{"formula": "low-density a-InGaZnO4 (5.53 g/cm³) with interstitial H", "case": "Δμ = 0 relative to ½H2, EF = CBM, sample 3 with 168 atoms", "xc": "r²SCAN", "remark": "a learned potential made the glass; not checked against measurements", "minimum formation energy among the sites for charge +1 [eV]": -1.19, "formation energy at the most stable site in charge state -1 (hydride only at charge -1) [eV]": 0.69}